Computed values

Formula, Case, Method, Remark, Result
clean Ru(0001) surface, "Cl atom (in Cl4W; bonded to W) of the adsorbed product of the step WCl5 → WCl4* + Cl*, coverage 0.99 per nm²", PBEsol ΔSCF on r²SCAN+rVV10 geometries, "its lab check passed, but had no case like this; the product may have lower forms", Cl 2p3/2 XPS peak position on a Fermi-referenced binding-energy scale calibrated with one measured line 198.20 eV
"InGaZnO₄ (amorphous, bare surface)", "Cl atom (bonded to Ga of the surface) of reacted SiHCl3 (split into Cl2HSi (on O and Zn) and Cl (on Ga)), coverage 0.86 per nm²", PBEsol ΔSCF on r²SCAN+rVV10 geometries, "its lab check passed, but had no case like this; one small patch, and a learned potential made the glass; other products may be lower", "Cl 2p3/2 binding energy (referenced to the vacuum level of the adsorbate-free surface, calibrated to one measured line) 204.70 eV"
bare α-Al₂O₃ (0001) substrate, "Cl atom (in Cl3Hf; bonded to Hf) of the adsorbed product of the step HfCl4 → HfCl3* + Cl*, coverage 0.73 per nm²", PBEsol ΔSCF on r²SCAN+rVV10 geometries, "its lab check passed, but had no case like this; the product may have lower forms", "Cl 2p3/2 binding energy (referenced to the vacuum level of the adsorbate-free surface, calibrated to one measured line) 203.49 eV"
a-SiO₂ (4.1 OH/nm²), "Cl atom (in Cl2HSi; bonded to Si; one of 2 alike) of the adsorbed product of the step O-H* + SiHCl3 → O-SiHCl2* + HCl, coverage 0.69 per nm²", r²SCAN ΔSCF on r²SCAN+rVV10 geometries, "its lab check passed, but had no case like this; one small patch, and a learned potential made the glass; the surface is metastable, as it has a lower form; the product may have lower forms", "Cl 2p3/2 binding energy (referenced to the vacuum level of the adsorbate-free surface, calibrated to one measured line) 206.16 eV"
amorphous HfO2 with 6.7 OH per nm², "Cl atom (bonded to Mo; one of 2 alike) of intact adsorbed MoOCl4, coverage 0.84 per nm²", HSE06 ΔSCF on r²SCAN+rVV10 geometries, "its lab check passed, but had no case like this; one small patch, and a learned potential made the glass; at best metastable, as a reacted form is lower; a bond of the surface opens; less sure, as electrons probably drifted into a level that the hole pulls down", "Cl 2p3/2 binding energy (referenced to the vacuum level of the adsorbate-free surface, calibrated to one measured line) 203.40 eV"
clean (110) surface of GaAs, "Cl atom (bonded to Ga of the surface) of the adsorbed product of the step HfCl4 → HfCl3* + Cl*, coverage 0.74 per nm²", HSE06 ΔSCF on r²SCAN+rVV10 geometries, "its lab check passed, but had no case like this; the product may have lower forms", "Cl 2p3/2 binding energy (referenced to the vacuum level of the adsorbate-free surface, calibrated to one measured line) 202.82 eV"
"hydroxylated anatase TiO2(001), with 4.7 terminal OH per nm²", "Cl atom (in Cl2Ti; bonded to Ti; accepting an H bond from O; one of 2 alike) of the adsorbed product of the step O-H* + O-TiCl3* → (O)2TiCl2* + HCl (earlier: TiCl4 binds at O-H and loses Cl as HCl), coverage 0.78 per nm²", PBEsol ΔSCF on r²SCAN+rVV10 geometries, "its lab check passed, but had no case like this; the real surface's full reconstruction is left out; the product may have lower forms", "Cl 2p3/2 binding energy (referenced to the vacuum level of the adsorbate-free surface, calibrated to one measured line) 204.42 eV"
"p(2×1)-O/Mo(110) (0.5 ML, threefold hollow)", "Cl atom (bonded to 3 Mo of the surface) of reacted BCl3 (split into BCl2 (on Mo and O) and Cl (on Mo)), coverage 0.89 per nm²", RPBE ΔSCF on r²SCAN+rVV10 geometries, "its lab check passed, but had no case like this; other products may be lower", Cl 2p3/2 XPS peak position on a Fermi-referenced binding-energy scale calibrated with one measured line 198.98 eV